Computed values

| formula | symmetry | method | remark | E_f [eV/atom] |
|---|---|---|---|---|
| Au2AgCuIn2 | P-4m2 | optB88-vdW | doubtful: it includes the strain energy of another functional's geometry | -0.03 |